DFT results

r²SCAN+D3(BJ)-ATM predicts that rhombohedral Ba3Be3AsP2H3 (space group #146) has an energy of formation of -0.8 eV/atom.
mBEEF predicts that trigonal HfZrVN3 (space group #156) (remark: not the ground state; doubtful) has an energy of formation of -1.5 eV/atom.
OFR2 predicts that cubic Ca2PdCu (space group #225) has an energy of formation of -0.3 eV/atom.
DFT (r2SCAN) predicts that barytocalcite BaCaC2O6 has an energy of formation of -2.5 eV/atom.
DFT (r2SCAN) predicts that In3ScAl2Sb6 (space group Pmm2) has an energy of formation of -0.3 eV/atom.
MS1 predicts that cubic PdPtGe (space group #216) has an energy of formation of -0.5 eV/atom.
DFT (r2SCAN) predicts that RbZnP (space group P63/mmc) has an energy of formation of -0.6 eV/atom.
PET-OMat-S (machine-learned potential) predicts that SrCaPd2Zn (space group Imm2) has an energy of formation of -0.6 eV/atom.
DFT (PBEsol) gives trigonal Mg3Cd2HgTe6 (space group #156) an energy of formation of -0.6 eV/atom.
DFT (PBEsol) gives monoclinic ZrSnSi2CGe3 (space group #8) an energy of formation of 0.2 eV/atom.
MACE-MPA-0 (machine-learned potential) gives monoclinic CsAu2Cl2I (space group #11) an energy of formation of -0.8 eV/atom.
LDA+SOC gives tetragonal MgAgZn2 (space group #123) an energy of formation of -0.1 eV/atom.
DFT (PBEsol) predicts that hexagonal ScHfN (space group #187) has an energy of formation of -1.3 eV/atom.
DFT (PBEsol) gives tetragonal Mg2Hf2Pd (space group #139) an energy of formation of -0.2 eV/atom.
PET-OMat-S+D3(BJ) (machine-learned potential) predicts that triclinic Zr3PtS4Se2Te2 (space group #1) has an energy of formation of -1.1 eV/atom.
hybrid DFT (HSE06) gives barium monoferrite (BaFe2S4) an energy of formation of -1.2 eV/atom.
SevenNet-0 (machine-learned potential) predicts that Ag3TeF (space group R3) has an energy of formation of -0.4 eV/atom.
hybrid DFT (HSE06) predicts that orthorhombic SrCaMg4In2Sn2 (space group #38) has an energy of formation of -0.4 eV/atom.
DFT (r2SCAN) gives hexagonal SrAuAs (space group #187) an energy of formation of -1.1 eV/atom.
DFT (PBEsol) gives Sr2SH2 (space group I4/mmm) an energy of formation of -1.2 eV/atom.
rev-vdW-DF2 gives Cd5ZnS4Te2 (space group Cm) an energy of formation of -0.6 eV/atom.
PET-OMat-S (machine-learned potential) gives tetragonal Cs2MgSnTe4 (space group #121) an energy of formation of -0.8 eV/atom.
TM gives orthorhombic Tl2Na2TiTe4 (space group #21) (remark: doubtful: it includes the strain energy of another functional's geometry) an energy of formation of -0.5 eV/atom.
hybrid DFT (HSE06) gives tetragonal BeTe (space group #136) (remark: doubtful: it includes the strain energy of another functional's geometry) an energy of formation of -0.4 eV/atom.
r²SCAN+D4 predicts that orthorhombic KNa2H2F (space group #38) has an energy of formation of -1.1 eV/atom.
DFT (PBEsol) gives tetragonal Ti2VSn (space group #123) an energy of formation of -0.3 eV/atom.
HSE06+D3(BJ) gives AsSe5F (space group P1) an energy of formation of -0.3 eV/atom.
r²SCAN+SOC predicts that rhombohedral In2Al3N3P2 (space group #160) has an energy of formation of -0.5 eV/atom.
DFT (r2SCAN) gives monoclinic Cs2SrSn2S4 (space group #12) an energy of formation of -1.3 eV/atom.
r²SCAN+D3(BJ) gives tetragonal MgCuO2 (space group #123) an energy of formation of -1.6 eV/atom.
PET-OMat-S (machine-learned potential) gives orthorhombic Lu4P3Sb (space group #65) an energy of formation of -1.4 eV/atom.
DFT-LDA gives CaAuO2 (space group C2/m) an energy of formation of -1.8 eV/atom.